Calculated properties

We ran PBEsol on the (11$\bar{2}$1) WC-type vanadium nitride surface (No. 187) and found that its work function is 3.37 eV. Measurements on VN (Fm-3m) find a work function of 2.75 eV (thermionic emission).
We ran r2SCAN on the (210) surface of CaGaP (Pnma) and found that its work function is 3.54 eV.